Q: What does PBEsol+DMFT give for C15 TaCo2 (Fd-3m)?
A: The largest lasting moment of a d shell in the paramagnet is 0.270 μB and the largest instantaneous moment of a d shell is 1.498 μB.

Q: What does PBEsol+DMFT give for the (001) surface of TmMnO3 (Pnma) (5.2 Å film)?
A: The largest lasting moment of a d shell in the paramagnet is 3.817 μB and the largest instantaneous moment of a d shell is 3.913 μB.

Q: What does PBEsol+DMFT give for Ni incorporated on the vanadium sublattice (Ni_V) in VN (I41md) (substituted fraction x = 1/18)?
A: The largest lasting moment of a d shell in the paramagnet is 0.188 μB and the largest instantaneous moment of a d shell is 1.678 μB.

Q: What does PBEsol+DMFT give for FeSbSe (P21/c)?
A: The largest lasting moment of a d shell in the paramagnet is 0.105 μB and the largest instantaneous moment of a d shell is 1.659 μB.

Q: What does PBEsol+DMFT give for Pb substituting for Fe in Co2FeSi (Fm-3m) (1 in 8)?
A: The largest lasting moment of a d shell in the paramagnet is 2.518 μB and the largest instantaneous moment of a d shell is 2.722 μB.

Task: estimate the PBEsol+DMFT result for ZrFe6Ge4 (R-3m) (remark: not the ground state).
Answer: largest lasting moment of a d shell in the paramagnet 1.607 μB, largest instantaneous moment of a d shell 2.241 μB and mass enhancement of the quasiparticles 3.843

Task: estimate the PBEsol+DMFT result for FeMnCaSi2 (I-4m2).
Answer: largest lasting moment of a d shell in the paramagnet 2.270 μB and largest instantaneous moment of a d shell 2.785 μB

Task: estimate the PBEsol+DMFT result for IrCo2Ga (F-43m).
Answer: largest lasting moment of a d shell in the paramagnet 1.752 μB and largest instantaneous moment of a d shell 1.963 μB

Q: What does PBEsol+DMFT give for Zn incorporated on the Al sublattice (Zn_Al) in full-Heusler AlFeCo2 (substituted fraction x = 1/8)?
A: The largest lasting moment of a d shell in the paramagnet is 2.561 μB and the largest instantaneous moment of a d shell is 2.772 μB.

Task: estimate the PBEsol+DMFT result for NiPt6Co2 (Fmmm).
Answer: largest lasting moment of a d shell in the paramagnet 1.520 μB and largest instantaneous moment of a d shell 1.896 μB

Task: estimate the PBEsol+DMFT result for FeSc3C4(100) (Immm) (5.0 Å slab).
Answer: largest lasting moment of a d shell in the paramagnet 1.544 μB, largest instantaneous moment of a d shell 2.186 μB and mass enhancement of the quasiparticles 2.150

Q: What does PBEsol+DMFT give for Zn incorporated on the Cu sublattice (Zn_Cu) in Sn2Co2CuAg3 (R-3m) (substituted fraction x = 1/4)?
A: The largest lasting moment of a d shell in the paramagnet is 0.382 μB and the largest instantaneous moment of a d shell is 1.386 μB.

Task: estimate the PBEsol+DMFT result for Mg substituting for In in TiAl3-type Pd3In (I4/mmm) (1 in 8).
Answer: largest lasting moment of a d shell in the paramagnet 0.026 μB and largest instantaneous moment of a d shell 0.686 μB

Task: estimate the PBEsol+DMFT result for double perovskite RhZnLa2O6(010) (5.7 Å slab).
Answer: largest lasting moment of a d shell in the paramagnet 0.732 μB and largest instantaneous moment of a d shell 1.393 μB

Task: estimate the PBEsol+DMFT result for a thin film exposing the (101) face of HgTi (thickness t ≈ 14 Å).
Answer: largest lasting moment of a d shell in the paramagnet 0.838 μB, largest instantaneous moment of a d shell 1.903 μB and mass enhancement of the quasiparticles 1.688

Q: What does PBEsol+DMFT give for Fe2GeO5 (Cmcm)?
A: The largest lasting moment of a d shell in the paramagnet is 4.722 μB and the largest instantaneous moment of a d shell is 4.747 μB.

Task: estimate the PBEsol+DMFT result for MoTa2N3 (Pmc21).
Answer: largest lasting moment of a d shell in the paramagnet 0.189 μB, largest instantaneous moment of a d shell 1.708 μB and mass enhancement of the quasiparticles 1.117

Q: What does PBEsol+DMFT give for GaPdSc (P-62m)?
A: The largest lasting moment of a d shell in the paramagnet is 0.011 μB, the largest instantaneous moment of a d shell is 0.770 μB and the mass enhancement of the quasiparticles is 1.002.

Task: estimate the PBEsol+DMFT result for Fe4TaHf (P-3m1).
Answer: largest lasting moment of a d shell in the paramagnet 0.836 μB and largest instantaneous moment of a d shell 1.999 μB

Q: What does PBEsol+DMFT give for Ta incorporated on the Ti sublattice (Ta_Ti) in Pt2WTiSi4 (P4/mmm) (substituted fraction x = 1/4)?
A: The largest lasting moment of a d shell in the paramagnet is 0.179 μB and the largest instantaneous moment of a d shell is 1.637 μB.

Q: What does PBEsol+DMFT give for the (010) surface of Tb2Fe2CSi2 (C2/m) (7.8 Å film)?
A: The largest lasting moment of a d shell in the paramagnet is 0.535 μB, the largest instantaneous moment of a d shell is 1.808 μB and the mass enhancement of the quasiparticles is 1.341.

Q: What does PBEsol+DMFT give for Mn incorporated on the Fe sublattice (Mn_Fe) in Zn6Fe (Fm-3m) (substituted fraction x = 1/4)?
A: The largest lasting moment of a d shell in the paramagnet is 0.917 μB and the largest instantaneous moment of a d shell is 2.170 μB.

Task: estimate the PBEsol+DMFT result for Co2Fe2Mn3 (R-3m).
Answer: largest lasting moment of a d shell in the paramagnet 0.675 μB, largest instantaneous moment of a d shell 2.146 μB and mass enhancement of the quasiparticles 1.774

Q: What does PBEsol+DMFT give for Ru incorporated on the Mn sublattice (Ru_Mn) in PtMn3 (Pm-3m) (doped with 8.33% ruthenium)?
A: The largest lasting moment of a d shell in the paramagnet is 2.601 μB and the largest instantaneous moment of a d shell is 3.072 μB.